{"formula": "ScNi2", "sg": "Fd-3m", "case": "Hf_Sc center, 1 in 8", "xc": "r²SCAN", "remark": "doubtful: the average over energy may be far from the value at the Fermi level itself, and can even change the other way", "electronic DOS in a window of about ±0.4 eV centered on the Fermi energy [states/eV per atom]": 0.741}
{"formula": "NiAs-type AlAs", "sg": "P63/mmc", "case": "Ni_Al center, 1 in 18", "xc": "HSE", "electronic DOS in a window of about ±0.4 eV centered on the Fermi energy [states/eV per atom]": 0.177}
{"formula": "Y4C2Te", "sg": "P21/m", "case": "neutral V_Y center (14-fold site), 28-atom cell", "xc": "GGA-PBEsol", "electronic DOS in a window of about ±0.4 eV centered on the Fermi energy [states/eV per atom]": 0.461}
{"formula": "hexagonal NbB2", "case": "Br_B center, 25% Br", "xc": "GGA-PBEsol", "electronic DOS in a window of about ±0.4 eV centered on the Fermi energy [states/eV per atom]": 0.449}
{"formula": "Mo2IrPt5", "sg": "Amm2", "xc": "r²SCAN", "electronic DOS in a window of about ±0.4 eV centered on the Fermi energy [states/eV per atom]": 0.845, "ΔH_mix relative to MoIr3 (P63/mmc) and MoPt3 (P63/mmc) [meV/atom]": 33.82}
{"formula": "Co8PdS8", "sg": "I4/mmm", "case": "Sn substituting for Co, 1 in 16", "xc": "HSE", "remark": "doubtful: the cell isn't fully relaxed", "electronic DOS in a window of about ±0.4 eV centered on the Fermi energy [states/eV per atom]": 0.255}
{"formula": "Pd6BiO8", "sg": "Fm-3m", "case": "neutral Bi-on-Pd antisite, 30-atom cell", "xc": "HSE12s", "electronic DOS in a window of about ±0.4 eV centered on the Fermi energy [states/eV per atom]": 0.165}
{"formula": "Ca4Au5In", "sg": "P4/mmm", "case": "neutral Au_Ca center (14-fold site), 40-atom cell", "xc": "GGA-PBEsol", "electronic DOS in a window of about ±0.4 eV centered on the Fermi energy [states/eV per atom]": 0.492}
{"formula": "sudovikovite (PtSe2)", "xc": "rVV10", "electronic DOS in a window of about ±0.4 eV centered on the Fermi energy [states/eV per atom]": 0.301}
{"formula": "ScHfIrCu", "sg": "F-43m", "xc": "GGA-PBEsol", "electronic DOS in a window of about ±0.4 eV centered on the Fermi energy [states/eV per atom]": 0.676}
{"formula": "Co2PtNi", "sg": "P4/mmm", "case": "neutral N_i center, 32-atom cell", "xc": "r²SCAN", "electronic DOS in a window of about ±0.4 eV centered on the Fermi energy [states/eV per atom]": 0.759, "spin polarization near the Fermi level [%]": -62.71, "net spin magnetisation per cell [Bohr magnetons]": 40.34, "maximum site-projected spin moment [Bohr magnetons]": 2.114}
{"formula": "Zr3TaSe8", "case": "neutral V_Zr center (site 2 of 2) in a sheet, 36-atom cell", "xc": "optPBE-vdW", "electronic DOS in a window of about ±0.4 eV centered on the Fermi energy [states/eV per atom]": 0.321}
{"formula": "Hf3Au5", "sg": "P4/mmm", "case": "neutral Au vacancy (site 2 of 3), 32-atom cell", "xc": "GGA-PBEsol", "electronic DOS in a window of about ±0.4 eV centered on the Fermi energy [states/eV per atom]": 0.548}
{"formula": "B2 RuSi", "case": "Pd_Ru center, 1 in 16", "xc": "r²SCAN", "electronic DOS in a window of about ±0.4 eV centered on the Fermi energy [states/eV per atom]": 0.280}
{"formula": "HfCoAl", "sg": "P31m", "case": "neutral V_Co center (6-fold site), 27-atom cell", "xc": "r²SCAN+rVV10", "electronic DOS in a window of about ±0.4 eV centered on the Fermi energy [states/eV per atom]": 0.631}
{"formula": "Ga4Al2N5As", "sg": "P3m1", "xc": "GGA-PBEsol", "electronic DOS in a window of about ±0.4 eV centered on the Fermi energy [states/eV per atom]": 0.124}
{"formula": "Hf2AlN", "sg": "R-3m", "case": "neutral Hf vacancy, 28-atom cell", "xc": "optB88-vdW", "electronic DOS in a window of about ±0.4 eV centered on the Fermi energy [states/eV per atom]": 0.336}
{"formula": "RhNiCu2Al4", "sg": "C2", "case": "Pt_Ni center, 1 in 4", "xc": "LDA (VWN)", "electronic DOS in a window of about ±0.4 eV centered on the Fermi energy [states/eV per atom]": 0.312}
{"formula": "Ta4Nb2TiC7", "sg": "Cm", "xc": "HISS", "electronic DOS in a window of about ±0.4 eV centered on the Fermi energy [states/eV per atom]": 0.277}
{"formula": "Fe3CoPtNi3", "sg": "Fmmm", "xc": "GGA-PBEsol", "electronic DOS in a window of about ±0.4 eV centered on the Fermi energy [states/eV per atom]": 0.924, "spin polarization near the Fermi level [%]": -36.98, "G_VRH [GPa]": 101.1, "Young's modulus (Voigt–Reuss–Hill average) [GPa]": 263.8, "maximum site-projected spin moment [Bohr magnetons]": 2.740, "Poisson's ratio (Voigt–Reuss–Hill average)": 0.305}
{"formula": "Zn2AlTe4", "sg": "P-42m", "xc": "r²SCAN+rVV10", "electronic DOS in a window of about ±0.4 eV centered on the Fermi energy [states/eV per atom]": 0.525}
{"formula": "ZrTi2SnSe8", "case": "neutral V_Se center (next to 1 Sn and 2 Ti) in a sheet, 24-atom cell", "xc": "GGA-PBEsol", "electronic DOS in a window of about ±0.4 eV centered on the Fermi energy [states/eV per atom]": 0.276}
{"formula": "Am", "sg": "I4/mmm", "xc": "DFT-LDA", "electronic DOS in a window of about ±0.4 eV centered on the Fermi energy [states/eV per atom]": 2.206, "maximum site-projected spin moment [Bohr magnetons]": 5.998}
{"formula": "Sr5Zn6", "sg": "Cmmm", "xc": "r²SCAN", "electronic DOS in a window of about ±0.4 eV centered on the Fermi energy [states/eV per atom]": 0.801}